H atom elimination from AlHBr upon gas-phase electron capture to leave the AlBr⁻ anion
functional: B2GP-PLYP-D3(BJ)//ωB97X-D3(BJ)
remark: not checked against measurements
thermochemical threshold at 0 K: 1.25 eV

gas-phase electron-impact dissociative ionization e + SiF3(O2CH) → SiF3⁺ + O2CH + 2e
functional: B2GP-PLYP-D3(BJ)//ωB97X-D3(BJ)
remark: not checked against measurements
thermochemical threshold at 0 K: 14.64 eV

electron attachment to an isolated Zr(OH)2 molecule with dissociation into neutral Zr(OH) and the OH⁻ anion
functional: r2SCAN-D4//ωB97X-D3(BJ)
remark: not checked against measurements; a ground state's spin is unsure
thermochemical threshold at 0 K: 3.92 eV

gas-phase dissociative ionization e⁻ + SiH(OEt)2 → Si(OEt)2 + H⁺ + 2 e⁻
functional: r2SCAN-D4//ωB97X-D3(BJ)
remark: not checked against measurements
thermochemical threshold at 0 K: 15.53 eV

the gas-phase ion-pair formation e⁻ + VO(NH2)2 → V(NH2)2⁺ + O⁻ + e⁻
functional: PBE0-D3(BJ)//ωB97X-D3(BJ)
remark: not checked against measurements
thermochemical threshold at 0 K: 11.90 eV

gas-phase dissociative electron attachment e⁻ + SnH3Ph → SnH2Ph + H⁻
functional: ωB97M-V//ωB97X-D3(BJ)
remark: not checked against measurements
thermochemical threshold at 0 K: 2.42 eV

the gas-phase dissociative ionization e⁻ + CuCp(py) → Cu(py)⁺ + Cp + 2 e⁻, py: pyridine
functional: PBE0-D3(BJ)//ωB97X-D3(BJ)
remark: not checked against measurements
thermochemical threshold at 0 K: 8.66 eV

gas-phase ion-pair process e⁻ + Mo(NH2)4 → Mo(NH2)3⁺ + NH2⁻ + e⁻
functional: B2GP-PLYP-D3(BJ)//ωB97X-D3(BJ)
remark: not checked against measurements
thermochemical threshold at 0 K: 9.01 eV

gas-phase ion-pair formation e⁻ + AlH3(NCMe) → AlH3⁻ + MeCN⁺ + e⁻, NCMe: acetonitrile
functional: B2GP-PLYP-D3(BJ)//ωB97X-D3(BJ)
remark: not checked against measurements
thermochemical threshold at 0 K: 12.67 eV

H atom elimination from NbH3 upon gas-phase electron capture to leave the NbH2⁻ anion
functional: B2GP-PLYP-D3(BJ)//ωB97X-D3(BJ)
remark: not checked against measurements; a structure keeps a stray imaginary mode
thermochemical threshold at 0 K: 1.80 eV

gas-phase dissociative electron attachment e⁻ + Si(OH)(OEt) → Si(OH) + OEt⁻
functional: B2GP-PLYP-D3(BJ)//ωB97X-D3(BJ)
remark: not checked against measurements
thermochemical threshold at 0 K: 3.19 eV

gas-phase dissociative electron attachment e⁻ + Zn(CH2SiMe3)Cl → ZnCl⁻ + CH2SiMe3
functional: r2SCAN-D4//ωB97X-D3(BJ)
remark: not checked against measurements
thermochemical threshold at 0 K: 1.01 eV

gas-phase dissociative electron attachment e⁻ + BMe(NMe2)2 → BMe(NMe2)⁻ + NMe2
functional: r2SCAN-D4//ωB97X-D3(BJ)
remark: not checked against measurements
thermochemical threshold at 0 K: 4.52 eV

electron attachment to an isolated Si(CF3)F molecule with dissociation into neutral SiF and the CF3⁻ anion
functional: CCSD(T)//ωB97X-D3(BJ)
remark: not checked against measurements
thermochemical threshold at 0 K: 1.27 eV

gas-phase dissociative electron attachment e⁻ + Mo(NtBu)Me2 → Mo(NtBu)Me⁻ + CH3
functional: B2GP-PLYP-D3(BJ)//ωB97X-D3(BJ)
remark: not checked against measurements; spin-contaminated
thermochemical threshold at 0 K: 1.81 eV

gas-phase dissociative ionization e⁻ + InEt2 → InEt + C2H5⁺ + 2 e⁻
functional: ωB97M-V//ωB97X-D3(BJ)
remark: not checked against measurements
thermochemical threshold at 0 K: 8.92 eV

gas-phase ion-pair formation e⁻ + SiHMeCl2 → SiHMeCl⁺ + Cl⁻ + e⁻
functional: PBE0-D3(BJ)//ωB97X-D3(BJ)
remark: not checked against measurements
thermochemical threshold at 0 K: 8.52 eV

gas-phase dissociative ionization e⁻ + MoCp(NH2) → Mo(NH2)⁺ + Cp + 2 e⁻
functional: r2SCAN-D4//ωB97X-D3(BJ)
remark: not checked against measurements
thermochemical threshold at 0 K: 10.36 eV

electron attachment to an isolated SnH(SiH3) molecule with dissociation into neutral SnH and the SiH3⁻ anion
functional: ωB97M-V//ωB97X-D3(BJ)
remark: not checked against measurements
thermochemical threshold at 0 K: 0.74 eV

MnI⁻ + CO channel of dissociative attachment to MnI(CO) in the gas phase
functional: B2GP-PLYP-D3(BJ)//ωB97X-D3(BJ)
remark: not checked against measurements; spin-contaminated
thermochemical threshold at 0 K: -1.24 eV

gas-phase dissociative ionization e⁻ + AcOMe → CH3OCO⁺ + CH3 + 2 e⁻, parent molecule: methyl acetate
functional: PBE0-D3(BJ)//ωB97X-D3(BJ)
thermochemical threshold at 0 K: 11.41 eV

the gas-phase dissociative electron attachment e⁻ + TiMeF → TiMe⁻ + F
functional: ωB97M-V//ωB97X-D3(BJ)
remark: not checked against measurements
thermochemical threshold at 0 K: 5.65 eV

the gas-phase dissociative electron attachment e⁻ + Sb(vinyl) → Sb⁻ + C2H3
functional: r2SCAN-D4//ωB97X-D3(BJ)
remark: not checked against measurements
thermochemical threshold at 0 K: 1.33 eV

reaction AlBr2(g) + e⁻ → AlBr⁺(g) + Br(g) + 2e⁻
functional: B2GP-PLYP-D3(BJ)//ωB97X-D3(BJ)
remark: not checked against measurements
thermochemical threshold at 0 K: 11.31 eV

the gas-phase ion-pair formation e⁻ + ZnMe(SiCl3) → ZnMe⁺ + SiCl3⁻ + e⁻
functional: ωB97M-V//ωB97X-D3(BJ)
remark: not checked against measurements
thermochemical threshold at 0 K: 7.38 eV

gas-phase ion-pair formation e⁻ + BCl2(StBu) → BCl(StBu)⁺ + Cl⁻ + e⁻
functional: ωB97M-V//ωB97X-D3(BJ)
remark: not checked against measurements
thermochemical threshold at 0 K: 7.78 eV

gas-phase electron-impact dissociative ionization PtH + e⁻ → Pt⁺ + H + 2e⁻
functional: B2GP-PLYP-D3(BJ)//ωB97X-D3(BJ)
remark: not checked against measurements
thermochemical threshold at 0 K: 12.30 eV

gas-phase dissociative ionization e⁻ + HfMeF2 → HfF2 + CH3⁺ + 2 e⁻
functional: r2SCAN-D4//ωB97X-D3(BJ)
remark: not checked against measurements; the spin-orbit correction may lower a closed shell slightly too much
thermochemical threshold at 0 K: 13.25 eV

gas-phase dissociative electron attachment e⁻ + TeH(vinyl) → Te(vinyl)⁻ + H
functional: r2SCAN-D4//ωB97X-D3(BJ)
remark: not checked against measurements
thermochemical threshold at 0 K: 0.69 eV

the gas-phase dissociative electron attachment e⁻ + InMe2(vinyl) → InMe2 + C2H3⁻
functional: CCSD(T)//ωB97X-D3(BJ)
remark: not checked against measurements
thermochemical threshold at 0 K: 2.44 eV

the gas-phase dissociative electron attachment e⁻ + TeH(OSiMe3) → Te(OSiMe3) + H⁻
functional: PBE0-D3(BJ)//ωB97X-D3(BJ)
remark: not checked against measurements
thermochemical threshold at 0 K: 1.94 eV

SiH2⁻ + NiPr2 channel of dissociative attachment to SiH2(NiPr2) in the gas phase
functional: CCSD(T)//ωB97X-D3(BJ)
remark: not checked against measurements
thermochemical threshold at 0 K: 1.84 eV